Simulation summary

| Crystal | System | Method | Remark | Removal energy (at the easiest site found, with any ligands taken from the surface) [eV] |
|---|---|---|---|---|
| Cl/W(110) with 1.2 Cl atoms nm⁻² adsorbed on the originally clean surface | removal of one surface atom as W(g), 0.85 nm² cell | RPBE//r2SCAN+rVV10 | not checked against measurements; an upper bound | 9.03 |
| α-cristobalite SiO<sub>2</sub>(101) precovered with 4.9 F/nm², with a further 4.9 HF/nm² adsorbed | removal of one surface atom as H2O(g), 1.63 nm² cell | rev-vdW-DF2//r2SCAN+rVV10 | not checked against measurements; a rebuilt layer, which a real surface needn't reach; an upper bound | 0.28 |
| Si(100) 2×1 with each dimer OH-capped on one atom and H-capped on the other, the OH-capped atoms all on the same side of the row, and 1.7 F per nm² substituted for OH | removal of one surface atom as SiF(g), 1.18 nm² cell | rev-vdW-DF2//r2SCAN+rVV10 | not checked against measurements; an upper bound | 5.69 |
| hydroxylated monoclinic HfO2(001), with 7.6 bridging OH per nm², after adsorbing 5.7 HF per nm² | removal of one surface atom as HfF4(g), 1.05 nm² cell | r2SCAN+rVV10 | not checked against measurements; a rebuilt layer, which a real surface needn't reach; an upper bound | 7.56 |
| initially clean GaN(10-10) with 4.1 adsorbed HCl molecules per nm² | removal of one surface atom as NH3(g), 0.99 nm² cell | rev-vdW-DF2//r2SCAN+rVV10 | not checked against measurements; an upper bound | 5.68 |
| H/Al(100) with 12.6 H atoms nm⁻² adsorbed on the originally clean surface | removal of one surface atom as Al(g), 1.27 nm² cell | RPBE//r2SCAN+rVV10 | not checked against measurements; an upper bound | 3.74 |
| HF/fluorinated α-Al<sub>2</sub>O<sub>3</sub>(0001), θ(HF) = 4.4 nm⁻², bridging F before adsorption 15.3 nm⁻² | removal of one surface atom as AlF3(g), 1.37 nm² cell | HSE06//r2SCAN+rVV10 | not checked against measurements; a rebuilt layer, which a real surface needn't reach; an upper bound | 2.72 |
| initially bare CoSi2(111), ending in a Si-Co-Si trilayer, after adsorbing 12.8 H per nm² | removal of one surface atom as Co(g), 1.10 nm² cell | RPBE//r2SCAN+rVV10 | not checked against measurements; an upper bound | 5.35 |
| HF/β-Si<sub>3</sub>N<sub>4</sub>(0001) (adsorbed amount 2.7 nm⁻², surface groups before adsorption: 6.0 F/nm² and 6.0 NH/nm²) | removal of one surface atom as SiF4(g), 1.50 nm² cell | r2SCAN+rVV10 | not checked against measurements; a rebuilt layer, which a real surface needn't reach; an upper bound | 0.13 |
| initially bare rutile TiO2(110), after adsorbing 2.6 HCl per nm² | removal of one surface atom as H2O(g), 1.15 nm² cell | HSE06//r2SCAN+rVV10 | not checked against measurements; an upper bound; sensitive to the slab's thickness | 1.91 |
| initially bare RuAl(110), after adsorbing 12.0 H per nm² | removal of one surface atom as RuH(g), 1.00 nm² cell | RPBE//r2SCAN+rVV10 | not checked against measurements; an upper bound; r2SCAN+rVV10's magnetism here may be an artefact | 6.24 |
| monolayer MoS<sub>2</sub> with 8.6 S per nm² replaced by Cl | removal of one surface atom as SCl2(g), 1.40 nm² cell | RPBE//r2SCAN+rVV10 | not checked against measurements; a rebuilt layer, which a real surface needn't reach; an upper bound; its electronic state is in doubt | 5.19 |